Li4SrSi2S2(0001) slab in #164 | DFT-r2SCAN | surface energy: 0.4 J/m²
Pd5Pb3(011) slab in #51 | DFT-r2SCAN | surface energy: 0.8 J/m²
NaAl3 in P63/mmc, (10-11) surface | DFT-r2SCAN | surface energy: 0.7 J/m²
Ba3HfO5(011) slab in #38 | DFT-r2SCAN | surface energy: 0.9 J/m²
Fe5Co6Si(123) slab in #71 | DFT-r2SCAN | surface energy: 2.5 J/m²
TiB2 in I41/amd, (103) surface | DFT-PBEsol | surface energy: 4.2 J/m²
Ge5NbOF15(10-1) slab in #1 | r2SCAN+rVV10 (remark: perhaps lowered by a distortion) | surface energy: 0.3 J/m²
Ca3(PO4)2 in P-1, (001) surface | DFT-r2SCAN | surface energy: 0.6 J/m²